DFT results

Cu (copper) [Fm3̄m, #225], solute element Co at the (111)-oriented free surface, unreconstructed vicinal (557), A-type steps, 12.4 Å terraces, Co substituting for a step-edge Cu atom, one per 7.6 Å of step length; PBEsol; μ(Co) 1.6 Bohr magnetons
OsAl [Pm3̄m, #221], vacancy-mediated migration of cobalt, substituting for Al, as a complex with a vacant Al site; optB86b-vdW on r2SCAN geometries; Co magnetic moment at the saddle point 0.84 Bohr magnetons